With r²SCAN, we obtain for a (001)-oriented tetragonal V2Al surface (No. 139) an E_surf of 2.15 J m⁻².